When Zr3CoRuSn3 (P-62c) is calculated with DFT-r2SCAN, the volume per atom is 19.6 Å³ per atom.
We ran DFT-PBEsol on Zr3In2Ga (P4/mmm) and found that its calculated band gap is 0.00 eV.
When a (100) slab of TiAgAl2 (I-4m2) (5.8 Å film) is calculated with DFT-HSE06, the work function φ is 3.99 eV.
We ran DFT-r2SCAN on a (110) slab of Y4ScS4 (I4/m) (11.9 Å film) and found that its work function φ is 2.63 eV.
We ran DFT-PBEsol on a neutral Ga monovacancy (9-fold site) in Ag6InGa8 (R-3) (30-atom cell, from the pure elements) (remark: doubtful) and found that its defect formation energy is 0.51 eV.
We ran MACE-MPA-0 (machine-learned potential) on a (101) slab of V3Ni2 (I4/mmm) (9.9 Å film) and found that its specific surface energy is 2.69 J m-2.
We ran DFT-HSE06 on neutral Ge on the Te site (site 2 of 3) in SnGeSeTe (P3m1) (48-atom cell) and found that its calculated maximum gap around the Fermi energy is 0.317 eV and its calculated HOMO-LUMO gap is 0.000 eV.
We ran DFT-HSE06 on Cd substituting for Ag in Zr5AgSn3 (P63/mcm) (1 in 4) and found that its near-Fermi-level density of states (DOS, window half-width ≈ 0.4 eV) is 0.579 states/eV per atom.